DFT results

formula	symmetry	system	functional	mean in-plane tensile surface stress [N/m]
(001) orthorhombic SrCoGa4 surface	Pmma	Sr termination above 2 Ga	r²SCAN	0.7
(10-10) trigonal Mo2C surface	P-31m	half a layer of Mo2C termination above Mo2C	r²SCAN	1.7
(110) cubic Y6In2C surface	Fm-3m	half a layer of Y termination above Y2In2C	r²SCAN	0.9
(110) tetragonal Co5Sn7 surface	I4mm	half a layer of Sn termination above Sn	r²SCAN	-0.6
ScRuGe	P-62m	(10-10) surface, ending in Sc over Ge	r²SCAN	2.8
(001) tetragonal Ba3Y2O6 surface	I4/mmm	O termination above Ba	r²SCAN	1.3
(20-1) monoclinic Nb2Se surface	C2/m	Se termination above Nb and Nb	r²SCAN	0.3
(11-20) trigonal CaZn7O8 surface	P3m1	half a layer of Zn4O2 termination above O	r²SCAN	0.6
karelianite (V2O3)	-	(0001) surface plane, V termination above 3 O	r²SCAN	-1.7
(110) CsCl-type YbZn surface	-	YbZn termination above YbZn	r²SCAN	0.4
(10-1) monoclinic YIrO4 surface	P2_1/c	2 O termination above O	r²SCAN	0.7
(001) orthorhombic Fe5B6 surface	Cmmm	half a layer of Fe2B4 termination above Fe3B2	r²SCAN	1.7
(01-11) trigonal RhCu2 surface	P-3m1	RhCu2 termination above RhCu2	r²SCAN	2.2
(100) tetragonal Sr2ZrTiO6 surface	I4/m	O termination above O and Sr2ZrTiO2	r²SCAN	0.3
(10-1) monoclinic Pb3SI3Br surface	P2_1/m	I (out of PbIBr) termination above PbBr (out of PbIBr) and Pb	r²SCAN+rVV10	0.0
(101) tetragonal Ta2AuAl surface	I4/mmm	half a layer of Au termination above Ta	r²SCAN	2.7
(001) tetragonal CaRhBN surface	P4/nmm	CaN termination above B	r²SCAN	1.9
(011) orthorhombic Ba3Au4In4 surface	Immm	Ba termination above In and Au	r²SCAN	0.8
(10-10) hexagonal ScRuP surface	P-62m	Sc termination above P	r²SCAN	3.0
EuBN2	R-3c	(01-12) surface, ending in Eu over N	r²SCAN	1.0
(01-12) rhombohedral NaMn(CN)3 surface	R-3	N termination above NaC	r²SCAN	0.5
(10-10) trigonal NiMnSe2 surface	P-3m1	Se termination above NiMn	r²SCAN	1.3
(100) orthorhombic LaMgRh surface	Pnma	Mg termination above La	r²SCAN	1.6
(120) monoclinic Ca5Cu6O12 surface	P2/c	5 O termination above 2 O	r²SCAN	0.4